Computed values

NiCoGaO4 (P4122)
functional: r²SCAN+U
gap slope with pressure: 7.7 meV/GPa
calculated gap slope with log volume: -1.61 eV
calculated least direct gap slope with log volume: -1.78 eV
log moment slope with log volume: 2.97
hydrostatic bulk modulus: 209 GPa

MgGeTeO6 (P-31c)
functional: r²SCAN
gap slope with pressure: 38.4 meV/GPa
calculated gap slope with log volume: -4.91 eV
calculated least direct gap slope with log volume: -4.80 eV
hydrostatic bulk modulus: 128 GPa

NdHO (P4/nmm)
functional: r²SCAN
remark: 4f levels left out
gap slope with pressure: -5.8 meV/GPa
calculated gap slope with log volume: 0.66 eV
calculated least direct gap slope with log volume: -0.16 eV
hydrostatic bulk modulus: 113 GPa

MgMnCrS4 (C2/c)
functional: r²SCAN
gap slope with pressure: -24.7 meV/GPa
calculated gap slope with log volume: 1.96 eV
calculated least direct gap slope with log volume: 1.85 eV
log moment slope with log volume: 0.35
hydrostatic bulk modulus: 79.2 GPa

Ca2P2O7 (C2/m)
functional: r²SCAN
gap slope with pressure: 46.1 meV/GPa
calculated gap slope with log volume: -4.54 eV
calculated least direct gap slope with log volume: -4.72 eV
hydrostatic bulk modulus: 98.4 GPa

In2F3 (P-1)
functional: r²SCAN
gap slope with pressure: 16.7 meV/GPa
calculated gap slope with log volume: -0.47 eV
calculated least direct gap slope with log volume: 2.84 eV
hydrostatic bulk modulus: 28.3 GPa

Cs2KPaSe4 (P2/m)
functional: r²SCAN+rVV10
gap slope with pressure: 23.6 meV/GPa
calculated gap slope with log volume: -0.64 eV
calculated least direct gap slope with log volume: -0.59 eV
hydrostatic bulk modulus: 26.9 GPa

SrCa2Se3 (P-3m1)
functional: r²SCAN+rVV10
gap slope with pressure: -45.2 meV/GPa
calculated gap slope with log volume: 2.32 eV
calculated least direct gap slope with log volume: 1.57 eV
hydrostatic bulk modulus: 51.3 GPa